[LAK on r2SCAN geometries] low-density amorphous InGaZnO4 (4.75 g/cm³), In atom (bonded to 5 O at 2.01 to 2.34 Å), defect-free, quenched sample 6 (remark: such values missed their lab check, which had only other elements; a learned potential made the glass): ¹¹⁵In quadrupolar coupling constant C_Q = -221 MHz